{"compound": "MgZn3Se4", "space_group": "P-43m", "method": "PBEsol", "volume per atom [Å³ per atom]": 23}
{"compound": "Ag2HgSiSe3Te", "space_group": "Cm", "method": "r²SCAN", "wavenumber of the lowest-lying optical phonon at the Brillouin zone centre (negative if imaginary) [cm-1]": 11.71}
{"compound": "Li2Pb2PSb", "space_group": "R3m", "method": "LDA", "formation energy from the elements [eV/atom]": -0.2}
{"compound": "YAgSSe", "space_group": "Cmm2", "method": "PBEsol", "volume per atom [Å³ per atom]": 22}
{"compound": "Al7As2Sb5", "space_group": "R3m", "method": "PBEsol", "harmonic average of the effective mass of holes over crystal directions [m_0]": 0.191, "isotropic shear modulus μ (Hill approximation) [GPa]": 30.95, "E_Hill [GPa]": 78.69, "elastic stiffness constant C11 [GPa]": 103.3, "elastic stiffness constant C12 [GPa]": 36.02}
{"compound": "A15 Nb", "method": "MACE-MPA-0 (machine-learned potential)", "maximum phonon frequency at Γ (simulation cell) [cm-1]": 240.4}
{"compound": "Pt3CdAg", "space_group": "P2/m", "method": "PBEsol", "density of states within about 0.4 eV of the Fermi energy [states/eV per atom]": 0.586, "isotropic shear modulus μ (Hill approximation) [GPa]": 61.93, "E_Hill [GPa]": 168.8, "maximum phonon frequency at Γ (simulation cell) [cm-1]": 206.8, "formation energy referenced to the R-3m phases of Pt3Ag2 and Pt3Cd2 [meV/atom]": -40.86, "polycrystalline Poisson's ratio ν (Hill average)": 0.363}
{"compound": "BaNa2Y", "space_group": "P4/mmm", "method": "r²SCAN", "density of states within about 0.2 eV of the Fermi energy [states/eV per atom]": 1.447, "intraband plasma frequency ωp (isotropic average) [eV]": 3.002, "basal-plane Drude plasma energy ħω_p [eV]": 3.276, "unscreened plasma frequency along c [eV]": 2.360, "ρ0λ averaged over transport directions [10⁻¹⁶ Ω m²]": 18.67, "ρλ figure of merit for basal-plane transport [10⁻¹⁶ Ω m²]": 15.56}